First-principles data

| Compound | Case | Functional | Remark | Ionization potential [eV] |
|---|---|---|---|---|
| MoSTe | two-dimensional (2D) nanosheet, two monolayers in the same orientation, sulfur above tellurium | PBE+D3(BJ) | doubtful | 3.3 |